DFT results

Task: estimate the r²SCAN shifted to the HSE06 gap result for Ag<sub>2</sub>HfTi<sub>2</sub>S<sub>6</sub> in P-31m.
Answer: long-wavelength refractive index 4.40, high-frequency dielectric constant 19.4, index of refraction at 589 nm 3.05, Δn(λ → ∞) 1.498, double refraction for 589 nm light 0.776 and E<sub>onset</sub> (direct absorption, α = 1/μm) 0.77 eV

Task: estimate the r²SCAN+rVV10 shifted to the HSE06 gap result for CaBiS<sub>2</sub>Cl in C2/m.
Answer: long-wavelength refractive index 2.43, high-frequency dielectric constant 5.92, index of refraction at 589 nm 2.60, Δn(λ → ∞) 0.297, double refraction for 589 nm light 0.398 and V<sub>d</sub> 11